Relaxed structures from a DFT study of these cases:
- tetrakis(dimethylamido)hafnium adsorbed on a full inhibitor layer of pentanenitrile (bound by BuCN → C5H8N* + ½ H2; 2.5 per nm²) on bare Ru(0001)
- the reaction Hf(NMe2)4 → C8H23HfN4* + H* (by C-H scission; Hf(NMe2)4 = tetrakis(dimethylamido)hafnium) at a full inhibitor layer of pentanenitrile (bound by BuCN → C5H8N* + ½ H2; 2.5 per nm²) on bare Ru(0001)
- the reaction Hf(NMe2)4 → Hf(NMe2)3* + NMe2* (Hf(NMe2)4 = tetrakis(dimethylamido)hafnium) at a full inhibitor layer of pentanenitrile (bound by BuCN → C5H8N* + ½ H2; 2.5 per nm²) on bare Ru(0001)
- the reaction [C5H8N]* + Hf(NMe2)4 → NMe2* + [C5H8N]Hf(NMe2)3* (Hf(NMe2)4 = tetrakis(dimethylamido)hafnium) at a full inhibitor layer of pentanenitrile (bound by BuCN → C5H8N* + ½ H2; 2.5 per nm²) on bare Ru(0001)
- tetrakis(dimethylamido)hafnium adsorbed on a full inhibitor layer of pentanenitrile (bound by BuCN → C5H8N* + ½ H2; 2.5 per nm²), less one molecule per cell, on bare Ru(0001)
- the reaction Hf(NMe2)4 → C8H23HfN4* + H* (by C-H scission; Hf(NMe2)4 = tetrakis(dimethylamido)hafnium) at a full inhibitor layer of pentanenitrile (bound by BuCN → C5H8N* + ½ H2; 2.5 per nm²), less one molecule per cell, on bare Ru(0001)

They can include metastable forms and reference structures, such as a clean host or a free molecule. Learned potentials proposed many of the starting structures, and made any amorphous part.

A slab (C20H32N4Ru100), relaxed in r2SCAN+rVV10 with the first 50 atoms held:
156
Lattice="13.485 0 0 -6.7425 11.6784 0 0 0 25" pbc="T T F"
Ru 0 1.557 6
Ru 2.697 1.557 6
Ru 5.394 1.557 6
Ru 8.091 1.557 6
Ru 10.788 1.557 6
Ru -1.349 3.893 6
Ru 1.348 3.893 6
Ru 4.045 3.893 6
Ru 6.742 3.893 6
Ru 9.439 3.893 6
Ru -2.697 6.229 6
Ru 0 6.229 6
Ru 2.697 6.229 6
Ru 5.394 6.229 6
Ru 8.091 6.229 6
Ru -4.046 8.564 6
Ru -1.349 8.564 6
Ru 1.348 8.564 6
Ru 4.045 8.564 6
Ru 6.742 8.564 6
Ru -5.394 10.9 6
Ru -2.697 10.9 6
Ru 0 10.9 6
Ru 2.697 10.9 6
Ru 5.394 10.9 6
Ru 1.348 0.779 8.126
Ru 4.045 0.779 8.126
Ru 6.742 0.779 8.126
Ru 9.439 0.779 8.126
Ru 12.136 0.779 8.126
Ru 0 3.114 8.126
Ru 2.697 3.114 8.126
Ru 5.394 3.114 8.126
Ru 8.091 3.114 8.126
Ru 10.788 3.114 8.126
Ru -1.349 5.45 8.126
Ru 1.348 5.45 8.126
Ru 4.045 5.45 8.126
Ru 6.742 5.45 8.126
Ru 9.439 5.45 8.126
Ru -2.697 7.786 8.126
Ru 0 7.786 8.126
Ru 2.697 7.786 8.126
Ru 5.394 7.786 8.126
Ru 8.091 7.786 8.126
Ru -4.046 10.121 8.126
Ru -1.349 10.121 8.126
Ru 1.348 10.121 8.126
Ru 4.045 10.121 8.126
Ru 6.742 10.121 8.126
Ru 0.007 1.531 10.217
Ru 5.376 1.569 10.239
Ru 8.091 1.561 10.211
Ru -1.353 3.912 10.22
Ru 1.374 3.9 10.246
Ru 4.036 3.892 10.232
Ru -2.695 6.233 10.232
Ru 2.691 6.23 10.235
Ru 5.399 6.212 10.237
Ru 8.081 6.228 10.248
Ru -1.335 8.573 10.243
Ru 1.346 8.568 10.219
Ru 4.046 8.561 10.239
Ru 6.746 8.573 10.226
Ru 5.404 10.885 10.246
Ru 2.691 1.578 10.257
Ru 10.795 1.564 10.252
Ru 6.763 3.9 10.26
Ru 9.442 3.863 10.262
Ru -0.002 6.222 10.288
Ru -4.044 8.578 10.26
Ru -5.399 10.891 10.255
Ru -2.686 10.902 10.255
Ru -0.015 10.905 10.253
Ru 2.703 10.899 10.277
Ru 12.119 0.747 12.271
Ru 1.334 0.794 12.274
Ru 4.05 0.783 12.291
Ru 6.689 0.769 12.312
Ru 0.04 3.084 12.271
Ru 8.125 3.111 12.348
Ru 10.845 3.112 12.343
Ru 5.371 3.156 12.289
Ru 9.358 5.403 12.308
Ru 4.002 5.451 12.313
Ru 0.093 7.829 12.29
Ru 5.434 7.779 12.316
Ru -2.698 7.904 12.341
Ru -4.052 10.134 12.297
Ru 4.065 10.117 12.32
Ru 1.343 10.184 12.341
Ru 9.554 0.744 12.361
Ru 2.713 3.068 12.379
Ru 1.269 5.44 12.382
Ru 6.765 5.395 12.384
Ru -1.352 5.569 12.438
Ru 2.656 7.816 12.413
Ru 8.128 7.775 12.364
Ru -1.354 10.106 12.423
Ru 6.731 10.119 12.406
N 8.137 1.459 13.65
N -1.194 3.95 13.681
N -2.957 6.415 13.661
N 3.987 6.879 13.767
C 7.983 0.143 13.898
C 0.044 4.412 13.941
C 9.292 6.885 13.91
C 4.139 8.173 13.945
H 5.058 3.833 14.322
H 3.541 0.775 14.525
H 1.45 2.075 14.485
C 2.4 2.632 14.485
C 6.691 5.279 14.556
C 6.482 10.177 14.59
C -1.282 10.285 14.611
H 4.422 10.908 14.633
H 6.059 6.148 14.774
H 0.609 9.186 14.798
H -1.505 11.348 14.757
H -5.207 11.402 14.804
H 6.97 9.241 14.891
H -3.36 9.652 14.9
H 0.01 0.616 14.962
H 6.595 3.143 14.959
C 5.947 4.025 14.97
H 2.759 4.742 14.969
C 3.423 1.703 15.119
H 8.67 4.601 15.147
H 4.41 2.142 15.243
C 5.065 10.189 15.176
C -6.231 11.344 15.184
C 2.139 3.905 15.306
C 0.662 4.32 15.313
C 8.675 6.756 15.277
H -2.163 8.405 15.254
C 4.365 8.842 15.266
C -2.36 9.479 15.318
C 0.083 10.034 15.265
C 0.991 11.265 15.272
C 7.962 5.404 15.389
H 7.955 7.56 15.449
H 1.957 11.025 15.731
H 0.549 5.288 15.811
H 3.392 8.952 15.759
H 7.277 0.38 15.877
H 0.075 3.588 15.881
H 4.96 8.153 15.879
H 5.509 4.105 15.978
H 9.462 6.837 16.033
H 3.084 1.358 16.109
H 5.115 10.591 16.2
H -0.073 9.742 16.315
H -6.169 11.267 16.282
H 2.423 3.718 16.353
H 7.691 5.263 16.448
H -2.403 9.745 16.386

A slab (C20H32N4Ru100), relaxed in r2SCAN+rVV10 with the first 50 atoms held:
156
Lattice="13.485 0 0 -6.7425 11.6784 0 0 0 25" pbc="T T F"
Ru 0 1.557 6
Ru 2.697 1.557 6
Ru 5.394 1.557 6
Ru 8.091 1.557 6
Ru 10.788 1.557 6
Ru -1.349 3.893 6
Ru 1.348 3.893 6
Ru 4.045 3.893 6
Ru 6.742 3.893 6
Ru 9.439 3.893 6
Ru -2.697 6.229 6
Ru 0 6.229 6
Ru 2.697 6.229 6
Ru 5.394 6.229 6
Ru 8.091 6.229 6
Ru -4.046 8.564 6
Ru -1.349 8.564 6
Ru 1.348 8.564 6
Ru 4.045 8.564 6
Ru 6.742 8.564 6
Ru -5.394 10.9 6
Ru -2.697 10.9 6
Ru 0 10.9 6
Ru 2.697 10.9 6
Ru 5.394 10.9 6
Ru 1.348 0.779 8.126
Ru 4.045 0.779 8.126
Ru 6.742 0.779 8.126
Ru 9.439 0.779 8.126
Ru 12.136 0.779 8.126
Ru 0 3.114 8.126
Ru 2.697 3.114 8.126
Ru 5.394 3.114 8.126
Ru 8.091 3.114 8.126
Ru 10.788 3.114 8.126
Ru -1.349 5.45 8.126
Ru 1.348 5.45 8.126
Ru 4.045 5.45 8.126
Ru 6.742 5.45 8.126
Ru 9.439 5.45 8.126
Ru -2.697 7.786 8.126
Ru 0 7.786 8.126
Ru 2.697 7.786 8.126
Ru 5.394 7.786 8.126
Ru 8.091 7.786 8.126
Ru -4.046 10.121 8.126
Ru -1.349 10.121 8.126
Ru 1.348 10.121 8.126
Ru 4.045 10.121 8.126
Ru 6.742 10.121 8.126
Ru 5.378 1.546 10.215
Ru 10.802 1.548 10.221
Ru 8.091 1.559 10.211
Ru -1.342 3.91 10.243
Ru 1.352 3.899 10.223
Ru 9.432 3.861 10.218
Ru -2.681 6.226 10.233
Ru 1.361 8.557 10.24
Ru 4.056 8.564 10.211
Ru 6.741 8.567 10.244
Ru 2.694 10.914 10.234
Ru 5.39 10.893 10.225
Ru 0.01 1.554 10.254
Ru 2.678 1.579 10.273
Ru 4.014 3.888 10.262
Ru 6.76 3.888 10.254
Ru 0.001 6.218 10.275
Ru 2.693 6.211 10.279
Ru 5.414 6.215 10.259
Ru 8.084 6.206 10.252
Ru -4.051 8.566 10.276
Ru -1.332 8.585 10.255
Ru -5.415 10.888 10.257
Ru -2.684 10.887 10.266
Ru -0.024 10.906 10.251
Ru 6.732 0.741 12.316
Ru 1.292 0.755 12.285
Ru 4.054 0.778 12.29
Ru 12.141 0.802 12.29
Ru 5.401 3.116 12.275
Ru 10.849 3.063 12.266
Ru 8.134 3.151 12.339
Ru 4.054 5.423 12.313
Ru 9.374 5.362 12.29
Ru 5.447 7.745 12.32
Ru 0.083 7.812 12.276
Ru 2.657 7.764 12.345
Ru -2.679 7.878 12.344
Ru -4.041 10.125 12.308
Ru 1.349 10.148 12.29
Ru 4.087 10.192 12.311
Ru 9.527 0.747 12.371
Ru -0.022 3.118 12.361
Ru -1.378 5.454 12.355
Ru 6.702 5.476 12.376
Ru 1.305 5.567 12.398
Ru 8.162 7.714 12.361
Ru -1.283 10.065 12.455
Ru 2.792 2.998 12.568
Ru 6.787 10.102 12.567
N -2.837 6.33 13.609
N 4.056 8.534 13.594
N 8.166 1.627 13.669
C 8.002 0.333 13.922
N 0.73 4.421 13.884
C 9.374 6.648 13.929
C 1.338 3.257 14.005
C 5.027 9.371 13.976
H 5.859 3.282 14.12
H 3.845 1.065 14.25
H -3.697 10.217 14.268
C 3.81 2.198 14.376
H 4.389 5.088 14.397
C 6.427 6.055 14.471
H 6.535 7.152 14.482
H 1.125 9.325 14.647
C 7.577 10.023 14.59
C -0.97 9.946 14.655
C 5.243 2.581 14.769
H 7.627 8.944 14.786
H 2.213 0.001 14.855
H 5.873 1.709 14.926
C -4.548 10.593 14.899
C 5.022 5.773 15.019
H -2.661 8.582 15.006
H -1.499 10.864 14.959
H 1.013 1.49 15.144
H 7.867 4.518 15.087
H 4.439 6.687 15.139
H -1.08 7.822 15.103
C 0.463 10.013 15.205
H 6.221 11.607 15.202
C 1.433 2.486 15.291
C 8.824 6.434 15.32
C -1.631 8.744 15.32
C 1.111 11.386 15.268
C 7.576 5.541 15.351
C 5.299 9.68 15.417
C 6.502 10.592 15.507
C 2.913 2.44 15.614
H 5.241 3.175 15.687
H 2.104 11.313 15.726
H 8.575 7.405 15.766
H 7.261 0.38 15.902
H 9.617 5.992 15.931
H 5.503 8.736 15.941
H 4.393 10.104 15.862
H -4.208 10.294 15.904
H 3.193 3.426 15.998
H 5.051 5.268 15.992
H 0.853 2.975 16.08
H 0.457 9.612 16.23
H 3.141 1.716 16.408
H 7.234 5.511 16.398
H -1.634 8.868 16.414
H 6.865 10.651 16.545

A slab (C28H56HfN8Ru100), relaxed in r2SCAN+rVV10 with the first 50 atoms held:
193
Lattice="13.485 0 0 -6.7425 11.6784 0 0 0 30" pbc="T T F"
Ru 0 1.557 6
Ru 2.697 1.557 6
Ru 5.394 1.557 6
Ru 8.091 1.557 6
Ru 10.788 1.557 6
Ru -1.349 3.893 6
Ru 1.348 3.893 6
Ru 4.045 3.893 6
Ru 6.742 3.893 6
Ru 9.439 3.893 6
Ru -2.697 6.229 6
Ru 0 6.229 6
Ru 2.697 6.229 6
Ru 5.394 6.229 6
Ru 8.091 6.229 6
Ru -4.046 8.564 6
Ru -1.349 8.564 6
Ru 1.348 8.564 6
Ru 4.045 8.564 6
Ru 6.742 8.564 6
Ru -5.394 10.9 6
Ru -2.697 10.9 6
Ru 0 10.9 6
Ru 2.697 10.9 6
Ru 5.394 10.9 6
Ru 1.348 0.779 8.126
Ru 4.045 0.779 8.126
Ru 6.742 0.779 8.126
Ru 9.439 0.779 8.126
Ru 12.136 0.779 8.126
Ru 0 3.114 8.126
Ru 2.697 3.114 8.126
Ru 5.394 3.114 8.126
Ru 8.091 3.114 8.126
Ru 10.788 3.114 8.126
Ru -1.349 5.45 8.126
Ru 1.348 5.45 8.126
Ru 4.045 5.45 8.126
Ru 6.742 5.45 8.126
Ru 9.439 5.45 8.126
Ru -2.697 7.786 8.126
Ru 0 7.786 8.126
Ru 2.697 7.786 8.126
Ru 5.394 7.786 8.126
Ru 8.091 7.786 8.126
Ru -4.046 10.121 8.126
Ru -1.349 10.121 8.126
Ru 1.348 10.121 8.126
Ru 4.045 10.121 8.126
Ru 6.742 10.121 8.126
Ru 0.011 1.528 10.227
Ru 5.383 1.548 10.208
Ru 8.096 1.564 10.21
Ru 10.802 1.557 10.221
Ru -1.359 3.938 10.212
Ru 1.346 3.917 10.239
Ru 6.757 3.89 10.239
Ru 9.453 3.875 10.221
Ru -2.666 6.218 10.211
Ru 8.082 6.214 10.244
Ru 4.055 8.56 10.22
Ru 6.737 8.576 10.24
Ru -0.029 10.906 10.249
Ru 2.689 10.921 10.238
Ru 5.394 10.901 10.227
Ru 2.682 1.573 10.259
Ru 4.022 3.889 10.26
Ru -0.025 6.208 10.268
Ru 2.687 6.222 10.281
Ru 5.414 6.217 10.26
Ru 1.361 8.543 10.256
Ru -4.046 8.569 10.275
Ru -1.323 8.563 10.263
Ru -5.405 10.874 10.252
Ru -2.686 10.878 10.262
Ru 1.311 0.741 12.272
Ru 6.765 0.748 12.303
Ru 4.037 0.786 12.274
Ru 12.16 0.777 12.274
Ru 0.059 3.067 12.264
Ru 5.396 3.12 12.266
Ru 10.885 3.132 12.331
Ru 8.127 3.185 12.31
Ru 4.043 5.432 12.298
Ru 9.393 5.407 12.293
Ru 5.477 7.739 12.327
Ru 8.175 7.718 12.336
Ru 0.06 7.786 12.313
Ru -4.033 10.091 12.315
Ru 1.332 10.121 12.279
Ru 4.078 10.208 12.292
Ru 9.518 0.762 12.366
Ru 6.705 5.466 12.358
Ru 2.659 7.769 12.352
Ru -2.658 7.856 12.366
Ru -1.278 10.087 12.426
Ru 2.786 3.049 12.467
Ru 1.282 5.515 12.463
Ru 6.755 10.133 12.634
Ru -1.198 5.147 13.38
N 4.101 8.586 13.566
N 8.214 1.732 13.668
N -2.874 6.382 13.676
C 8.015 0.453 13.929
C 1.173 3.391 13.923
C 9.305 6.703 13.923
C 5.026 9.485 13.978
H 3.826 1.03 14.162
C 3.881 2.177 14.242
H 5.976 3.148 14.188
N 0.741 4.669 14.286
H 4.009 5.904 14.295
H 6.228 7.284 14.345
H -3.745 10.247 14.316
N 11.224 3.468 14.362
C 6.248 6.172 14.363
H -0.772 1.976 14.46
H 1.251 1.38 14.632
H 1.092 9.471 14.609
C -0.981 10.137 14.606
C 7.531 10.054 14.656
H 5.868 1.518 14.844
C 5.309 2.444 14.755
H 9.438 4.501 14.753
H 7.511 8.97 14.804
C 4.914 5.726 14.931
H -2.662 8.744 14.929
H -1.49 11.07 14.889
C 1.481 2.384 15.02
C -4.566 10.521 15.023
C 11.9 2.379 15.061
H 11.181 1.57 15.248
C 10.078 3.768 15.217
H 4.916 4.683 15.218
H -1.069 8.059 15.171
C 0.443 10.162 15.181
H -4.502 11.598 15.153
H 7.577 4.763 15.304
C 8.641 6.647 15.282
C -1.662 8.969 15.29
C 1.138 11.504 15.272
H 6.264 11.675 15.339
C 2.932 2.465 15.402
H 9.481 2.861 15.364
C 7.35 5.832 15.365
H 1.62 7.527 15.423
C 5.233 9.785 15.435
H 8.433 7.672 15.609
C 6.478 10.633 15.59
H 5.278 2.915 15.744
H 3.147 3.488 15.74
H 2.137 11.382 15.709
H 4.667 6.302 15.83
H 3.301 7.771 15.783
H 4.326 10.245 15.845
H 7.327 0.508 15.931
H 0.843 2.53 15.896
H -1.191 2.716 16.03
H 9.332 6.24 16.013
H 5.372 8.831 15.965
H -4.234 10.057 15.964
H -2.314 6.07 16.11
H 10.413 4.119 16.2
H 0.411 9.736 16.195
H 3.162 1.801 16.251
C 2.342 7.544 16.259
Hf 0.648 5.378 16.383
H 6.952 5.997 16.382
H -1.731 9.168 16.371
H 6.828 10.618 16.634
H 2.067 8.384 16.914
N 2.34 6.282 16.975
C -2.121 6.504 17.091
H -2.599 7.491 17.114
N -0.703 6.586 17.297
H 2.557 3.359 17.809
N 0.518 3.894 17.779
H -2.627 5.893 17.86
H 4.253 6.41 17.865
H 1.447 2.011 18.096
C 3.193 6.291 18.135
H -1.534 4.177 18.175
C 1.611 3.086 18.276
H -0.777 8.384 18.401
H -0.939 2.545 18.497
C -0.68 3.614 18.548
C -0.392 7.356 18.483
H 3.089 5.364 18.698
H 0.684 7.407 18.652
H 2.943 7.127 18.807
H 1.725 3.217 19.362
H -0.852 6.91 19.379
H -0.544 3.864 19.61

A slab (C28H56HfN8Ru100), relaxed in r2SCAN+rVV10 with the first 50 atoms held:
193
Lattice="13.485 0 0 -6.7425 11.6784 0 0 0 30" pbc="T T F"
Ru 0 1.557 6
Ru 2.697 1.557 6
Ru 5.394 1.557 6
Ru 8.091 1.557 6
Ru 10.788 1.557 6
Ru -1.349 3.893 6
Ru 1.348 3.893 6
Ru 4.045 3.893 6
Ru 6.742 3.893 6
Ru 9.439 3.893 6
Ru -2.697 6.229 6
Ru 0 6.229 6
Ru 2.697 6.229 6
Ru 5.394 6.229 6
Ru 8.091 6.229 6
Ru -4.046 8.564 6
Ru -1.349 8.564 6
Ru 1.348 8.564 6
Ru 4.045 8.564 6
Ru 6.742 8.564 6
Ru -5.394 10.9 6
Ru -2.697 10.9 6
Ru 0 10.9 6
Ru 2.697 10.9 6
Ru 5.394 10.9 6
Ru 1.348 0.779 8.126
Ru 4.045 0.779 8.126
Ru 6.742 0.779 8.126
Ru 9.439 0.779 8.126
Ru 12.136 0.779 8.126
Ru 0 3.114 8.126
Ru 2.697 3.114 8.126
Ru 5.394 3.114 8.126
Ru 8.091 3.114 8.126
Ru 10.788 3.114 8.126
Ru -1.349 5.45 8.126
Ru 1.348 5.45 8.126
Ru 4.045 5.45 8.126
Ru 6.742 5.45 8.126
Ru 9.439 5.45 8.126
Ru -2.697 7.786 8.126
Ru 0 7.786 8.126
Ru 2.697 7.786 8.126
Ru 5.394 7.786 8.126
Ru 8.091 7.786 8.126
Ru -4.046 10.121 8.126
Ru -1.349 10.121 8.126
Ru 1.348 10.121 8.126
Ru 4.045 10.121 8.126
Ru 6.742 10.121 8.126
Ru 0.006 1.526 10.215
Ru 10.801 1.547 10.216
Ru 5.38 1.551 10.21
Ru 8.096 1.568 10.207
Ru -1.356 3.936 10.218
Ru 1.349 3.908 10.239
Ru 6.762 3.896 10.248
Ru 9.447 3.881 10.223
Ru -2.674 6.22 10.214
Ru 8.079 6.213 10.249
Ru 4.051 8.555 10.221
Ru 6.733 8.575 10.234
Ru -5.409 10.88 10.245
Ru -0.027 10.906 10.246
Ru 2.684 10.921 10.235
Ru 5.397 10.905 10.226
Ru 2.682 1.569 10.252
Ru 4.029 3.894 10.258
Ru -0.019 6.205 10.288
Ru 2.687 6.23 10.286
Ru 5.411 6.213 10.268
Ru 1.359 8.545 10.257
Ru -4.049 8.576 10.27
Ru -1.315 8.562 10.259
Ru -2.683 10.882 10.263
Ru 1.315 0.752 12.266
Ru 4.033 0.793 12.271
Ru 6.744 0.757 12.294
Ru 12.161 0.785 12.275
Ru 0.05 3.095 12.258
Ru 5.398 3.138 12.274
Ru 10.866 3.108 12.296
Ru 8.129 3.162 12.315
Ru 4.038 5.43 12.298
Ru 9.389 5.419 12.293
Ru 5.486 7.739 12.328
Ru 8.172 7.736 12.333
Ru 0.069 7.802 12.316
Ru -2.666 7.894 12.346
Ru -4.043 10.115 12.306
Ru 1.327 10.14 12.292
Ru 4.078 10.208 12.285
Ru 9.528 0.754 12.361
Ru 2.808 3.062 12.382
Ru 6.714 5.472 12.39
Ru 2.658 7.784 12.362
Ru -1.296 10.084 12.435
Ru 1.323 5.466 12.485
Ru 6.751 10.137 12.63
Ru -1.273 5.199 13.166
N -2.878 6.433 13.637
N 4.117 8.58 13.556
N 8.194 1.64 13.654
C 7.989 0.351 13.91
C 9.328 6.79 13.911
C 0.912 3.658 13.972
C 5.037 9.484 13.969
H 3.743 1.153 14.236
C 3.869 2.28 14.227
H 5.955 3.258 14.217
N 11.169 3.544 14.287
H 6.334 7.322 14.336
H -3.782 10.426 14.333
N 0.458 4.879 14.396
H 4.154 5.83 14.396
C 6.364 6.214 14.431
H -0.813 2.079 14.504
H 9.294 4.459 14.517
H 1.241 1.664 14.6
C -1.124 10.134 14.627
C 5.302 2.508 14.742
H 0.894 9.378 14.685
C 7.511 10.143 14.661
H 5.863 1.58 14.772
H 7.541 9.065 14.848
H -2.842 8.778 14.915
H -1.618 11.079 14.894
C 1.452 2.669 14.99
C -4.618 10.702 15.015
H 2.122 0.111 15.065
C 11.882 2.553 15.079
C 10.023 3.922 15.11
C 5.044 5.803 15.065
H 2.465 7.493 15.181
H -1.274 8.064 15.227
C 0.287 10.127 15.221
H 12.926 0.057 15.276
C 2.917 2.785 15.312
C 8.758 6.767 15.308
C -1.855 8.991 15.315
C 1.049 11.438 15.265
H 11.18 1.774 15.404
C 5.216 9.817 15.422
H 9.523 3.024 15.491
H 3.152 3.835 15.506
H 5.099 4.809 15.494
H 7.688 4.885 15.495
C 7.469 5.956 15.464
H 8.558 7.799 15.613
C 6.429 10.71 15.566
H 2.033 11.28 15.728
H 5.275 2.918 15.759
H 4.292 10.259 15.81
H 7.265 0.491 15.893
H 0.883 2.764 15.915
H 10.356 4.542 15.944
H 4.78 6.492 15.877
H -1.17 3.007 15.984
H 9.524 6.394 15.992
H 5.379 8.879 15.974
H -4.282 10.328 15.995
H 2.352 8.969 16.138
H 3.129 2.243 16.249
C 2.407 7.876 16.202
H 0.227 9.75 16.253
Hf 0.288 5.632 16.444
H -1.972 9.213 16.386
H 7.064 6.204 16.459
H 6.767 10.741 16.614
H 3.349 7.64 16.72
N 1.282 7.319 16.909
N -1.483 5.588 17.501
N 1.435 4.443 17.632
H 3.161 5.65 17.596
H -1.34 7.696 17.605
H -2.013 3.556 17.781
H -2.973 7.069 17.797
H -0.028 2.95 17.952
H 3.459 3.949 17.969
C -1.916 6.874 18.029
H 1.638 2.395 18.125
H 10.191 4.707 18.137
C 2.758 4.783 18.118
C -2.207 4.543 18.198
C 0.963 3.247 18.3
C 1.228 7.814 18.273
H 0.922 8.87 18.31
H 2.216 7.74 18.747
H 0.529 7.239 18.883
H -1.809 6.915 19.125
H 2.747 5.005 19.196
H -1.946 4.52 19.267
H 0.898 3.394 19.388

A slab (C23H48HfN7Ru100), relaxed in r2SCAN+rVV10 with the first 50 atoms held:
179
Lattice="13.485 0 0 -6.7425 11.6784 0 0 0 27.5" pbc="T T F"
Ru 0 1.557 6
Ru 2.697 1.557 6
Ru 5.394 1.557 6
Ru 8.091 1.557 6
Ru 10.788 1.557 6
Ru -1.349 3.893 6
Ru 1.348 3.893 6
Ru 4.045 3.893 6
Ru 6.742 3.893 6
Ru 9.439 3.893 6
Ru -2.697 6.229 6
Ru 0 6.229 6
Ru 2.697 6.229 6
Ru 5.394 6.229 6
Ru 8.091 6.229 6
Ru -4.046 8.564 6
Ru -1.349 8.564 6
Ru 1.348 8.564 6
Ru 4.045 8.564 6
Ru 6.742 8.564 6
Ru -5.394 10.9 6
Ru -2.697 10.9 6
Ru 0 10.9 6
Ru 2.697 10.9 6
Ru 5.394 10.9 6
Ru 1.348 0.779 8.126
Ru 4.045 0.779 8.126
Ru 6.742 0.779 8.126
Ru 9.439 0.779 8.126
Ru 12.136 0.779 8.126
Ru 0 3.114 8.126
Ru 2.697 3.114 8.126
Ru 5.394 3.114 8.126
Ru 8.091 3.114 8.126
Ru 10.788 3.114 8.126
Ru -1.349 5.45 8.126
Ru 1.348 5.45 8.126
Ru 4.045 5.45 8.126
Ru 6.742 5.45 8.126
Ru 9.439 5.45 8.126
Ru -2.697 7.786 8.126
Ru 0 7.786 8.126
Ru 2.697 7.786 8.126
Ru 5.394 7.786 8.126
Ru 8.091 7.786 8.126
Ru -4.046 10.121 8.126
Ru -1.349 10.121 8.126
Ru 1.348 10.121 8.126
Ru 4.045 10.121 8.126
Ru 6.742 10.121 8.126
Ru -0.007 1.555 10.231
Ru 5.384 1.559 10.228
Ru 8.086 1.555 10.244
Ru 10.788 1.553 10.228
Ru 4.033 3.882 10.21
Ru 6.74 3.895 10.229
Ru -0.002 6.23 10.224
Ru 2.735 6.232 10.211
Ru 5.4 6.226 10.247
Ru 6.756 8.586 10.232
Ru 2.687 1.572 10.261
Ru -1.356 3.898 10.266
Ru 1.382 3.891 10.252
Ru 9.428 3.895 10.258
Ru -2.717 6.231 10.27
Ru 8.092 6.218 10.256
Ru -4.043 8.575 10.252
Ru -1.345 8.562 10.263
Ru 1.334 8.553 10.263
Ru 4.058 8.577 10.254
Ru -5.403 10.904 10.254
Ru -2.69 10.889 10.256
Ru -0.014 10.897 10.251
Ru 2.698 10.898 10.286
Ru 5.406 10.9 10.25
Ru 1.317 0.787 12.285
Ru 4.052 0.759 12.289
Ru 6.741 0.763 12.32
Ru 12.128 0.806 12.279
Ru 5.363 3.136 12.293
Ru 8.076 3.137 12.341
Ru 10.814 3.091 12.281
Ru -0.019 3.171 12.339
Ru -1.442 5.391 12.343
Ru 1.414 5.417 12.3
Ru 4.056 5.449 12.327
Ru 6.753 5.421 12.271
Ru -2.735 7.835 12.293
Ru -0.002 7.764 12.344
Ru 5.394 7.759 12.324
Ru 8.093 7.785 12.293
Ru -4.048 10.109 12.288
Ru 1.341 10.075 12.298
Ru 4.063 10.187 12.323
Ru 9.414 0.796 12.393
Ru 2.685 3.028 12.384
Ru 9.428 5.46 12.436
Ru 2.744 7.796 12.359
Ru -1.315 10.106 12.405
Ru 6.713 10.1 12.405
N -0.04 6.1 13.625
C 0.211 4.799 13.895
N 3.422 6.519 13.942
C 7.922 0.929 13.984
N 8.522 2.122 14.031
C 4.206 7.578 13.998
H 5.409 3.243 14.286
H 1.21 9.751 14.265
H 3.402 0.583 14.412
H 1.22 1.854 14.374
C 2.182 2.421 14.408
H 4.237 10.372 14.366
H 8.757 7.62 14.509
C -0.945 10.34 14.545
H 6.144 4.837 14.62
C 6.401 9.831 14.552
N 9.345 5.574 14.658
H -1.335 11.344 14.749
H 11.373 2.585 14.833
H 7.424 6.474 14.817
H -2.324 6.677 14.766
H 6.84 8.854 14.779
C 3.211 1.484 15.034
C 8.473 6.684 15.049
C 4.946 9.788 15.024
C 0.528 10.343 14.955
H -5.236 10.871 15.044
H 0.067 0.212 15.132
C 5.748 3.951 15.138
H 2.69 4.404 15.145
H -2.167 4.959 15.121
H -2.789 9.296 15.085
C 7.879 0.035 15.199
H 4.162 1.978 15.212
C 4.363 8.401 15.247
H 11.005 0.933 15.289
C 1.941 3.629 15.33
C 0.556 4.282 15.268
C -2.818 5.828 15.252
H -1.317 8.333 15.262
C 7.192 10.883 15.32
C -1.734 9.336 15.374
H -0.198 3.555 15.581
H 4.81 4.247 15.627
H 2.162 11.613 15.577
C 11.182 1.941 15.706
Hf 8.697 3.701 15.682
H 3.379 8.467 15.728
H 5.015 7.845 15.936
H 0.653 9.743 15.869
H 7.307 0.547 15.982
H 2.857 1.082 15.996
N 6.685 3.36 16.006
H 0.521 5.121 15.971
H 4.855 10.35 15.966
H 8.564 6.9 16.121
H 12.115 1.894 16.292
H -2.912 6.05 16.321
H 2.081 3.294 16.37
H -1.686 9.594 16.443
H 7.124 10.705 16.406
N 10.087 2.43 16.498
H 5.648 1.678 16.8
C 6.11 2.625 17.112
H 6.669 5.362 17.444
N 8.663 4.686 17.539
H 9.796 0.644 17.601
H 5.335 3.213 17.623
C 9.981 1.72 17.751
H 6.888 2.39 17.842
H 10.667 4.313 18.055
C 7.529 5.381 18.115
H 10.906 1.804 18.342
H 7.766 6.436 18.329
H 9.164 2.123 18.351
C 9.783 4.814 18.45
H 10.04 5.871 18.631
H 7.222 4.936 19.076
H 9.557 4.381 19.438
